According to WC, V3Ni5 intermetallic (Pbam, No. 55) has a D(E) averaged from about 0.4 eV below to about 0.4 eV above E_F of 1.050 states/eV per atom.